First-principles data

At the rev-vdW-DF2 level, Ru(CH2CHCHCH2)(CO)3* → Ru(CO)3* + CH2CHCHCH2* on CO-precovered Ru(0001) (7.5 CO/nm²) (A = 1.59 nm²) (remark: the saddle has no imaginary mode on a rigid slab) shows a Ru-C bond length in the transition state (breaking bond) of 2.52 Å, a Bader charge on the adsorbate in the transition state (net) of -0.77 e and a ΔE_ZPE‡ for the forward reaction of -0.10 eV.